Simulation summary

Within r2SCAN+D3(BJ), a neutral O interstitial in NaScBi2O6 in R3, #146 (cell size N_atoms = 30) (remark: doubtful) is found to have a calculated widest gap near the Fermi level of 1.913 eV.
Within HSE06, ordered Cd0.2Hg0.6Zn0.2Te in R3m, #160 is found to have a calculated smallest direct gap of 0.418 eV.
Within PBEsol+DMFT, Heusler MgNi2Sb is found to have a largest lasting moment of a d shell in the paramagnet of 0.038 μB, a largest instantaneous moment of a d shell of 0.864 μB and a mass enhancement of the quasiparticles of 1.206.
The (11-20) surface of MgAgCl3 in R-3 (13.0 Å film) was studied in HSE06, where its calculated smallest direct gap equals 4.381 eV.
Bi substituting for Ge in Hf3Ti2Ge3 in P63/mcm (1 in 12) was studied in r2SCAN, where its substitution energy equals 2.0 eV.
Within r2SCAN, ordered Ga0.6Al0.4P0.2As0.8(010) in Cm, #8 (film 8.0 angstroms in thickness) is found to have an ionization potential of 5.5 eV.
Within HSE06+D3(BJ), NpO2F2 in R-3m is found to have a largest spin moment on one atom of 0.816 μB.
Br on the Te site (site 4 of 5) in ordered Mg0.2Cd0.2Zn0.6Te in Imm2, #44 (doped with 10% bromine) was studied in r2SCAN-L, where its calculated widest gap near the Fermi level equals 1.392 eV and its calculated gap between filled and empty levels equals 0.000 eV.
ScMo2Al4 in I4/mmm, #139 was studied in PET-OMAD-S (machine-learned potential), where its elastic constant C44 equals 72.85 GPa, its Poisson's ratio (Hill average) equals 0.237, its longitudinal speed of sound in a polycrystal equals 6.942 km/s, its transverse speed of sound in a polycrystal equals 4.075 km/s and its elastic Debye temperature equals 530.5 K.
Within mBEEF, ZnO2 (zinc dioxide) in Fm-3m, #225 is found to have a density of states within about 0.4 eV of the Fermi level of 1.139 states/eV per atom.
Within HSE06, LaIrSn(10-10) in P-62m, #189 (film 19.3 angstroms in thickness) is found to have a work function of 2.8 eV.
Sn5Se6 in C2/m, #12 was studied in rev-vdW-DF2, where its bulk modulus equals 35 GPa.
BiSbSe2Te in P2_1/m, #11 was studied in TM, where its mean electron mass equals 0.16 electron masses.
ordered Hg0.25Zn0.75O in Pmn2_1, #31 was studied in HSE06 (remark: doubtful), where its calculated widest gap near the Fermi level equals 1.239 eV.
Within HSE06, Ag12Al5Ga in P-62m, #189 is found to have a calculated band gap of 0.0 eV.
ordered CdSn0.5Ge0.5PAs in C2, #5 was studied in revPBE0, where its calculated band gap equals 1.5 eV.
BaSrGeO4 in P2_1/m, #11 was studied in PBEsol, where its bulk modulus equals 57 GPa.
Within PBEsol, HfPtNiZn(100) in I-4m2, #119 (film 9.9 angstroms in thickness) is found to have a surface energy of 2.0 J/m².
Within HSE06, the (100) surface of Nb5SiAs2 in I4/mcm (10.0 Å film) is found to have a calculated band gap of 0.0 eV.
A (11-20) film of RbRuF6 (rubidium hexafluororuthenate(V)) (t ≈ 8 Å, outermost F atoms replaced with Cl) was studied in HISS, where its ionization potential equals 9.4 eV.
Within PBEsol, N on the O site (site 2 of 4) in Ba2Sc2O5 in C2/c, #15 (1 in every 20 substituted) is found to have a calculated gap between filled and empty levels of 0.356 eV.
TiSn3S2Se6 in P3m1, #156 was studied in r2SCAN+D3(BJ), where its lattice constant a equals 3.725 Å and its lattice constant c equals 24.39 Å.
Ge on the Tl site in Pd2TlSe3 in P-3m1, #164 (1 in every 6 substituted) was studied in MACE-MPA-0+D3(BJ) (machine-learned potential), where its substitution energy equals 0.7 eV.
ordered Sr0.8Ca0.2Te(110) in I4/mmm, #139 (film 9.8 angstroms in thickness) was studied in r2SCAN+D4, where its electron affinity equals 2.4 eV.